Calculations on amorphous aluminum silicon lanthanum yttrium oxide (Si/(Al+Si+La+Y) = 0.265, La/(Al+Si+La+Y) = 0.22, Y/(Al+Si+La+Y) = 0.11) with a learned potential yield a mass density (ρ) of 3.898 g/cm^3, an atom density of 72.84 atoms/nm³ and a mean cationic coordination number of 5.08.
Calculations on amorphous Si65K16Ge10Mg9 oxide with r²SCAN+rVV10 (remark: a learned potential made the glass) yield a mass density (ρ) of 2.491 g/cm^3, an E-modulus of 53.6 GPa, a mean cationic coordination number ⟨CN⟩ of 4.56, an average bond distance of 2.002 Å and a formation energy E_f of -2.78 eV per atom.
Calculations on Fe-B-Co amorphous alloy (16 at.% B and 8 at.% Co, balance Fe) with r²SCAN (remark: a learned potential made the glass) yield a mass density (ρ) of 7.496 g/cm^3, a mean coordination number ⟨r⟩ of 12.3, an average bond distance of 2.493 Å and a formation energy E_f of 0.0428 eV per atom.
Calculations on amorphous tantalum bismuth oxide (Bi/(Ta+Bi) = 0.27) with r²SCAN+rVV10 (remark: a learned potential made the glass) yield a mass density (ρ) of 8.174 g/cm^3, an E-modulus of 87.2 GPa, a mean cationic coordination number ⟨CN⟩ of 5.81, an average bond distance of 2.069 Å and a formation energy E_f of -2.70 eV per atom.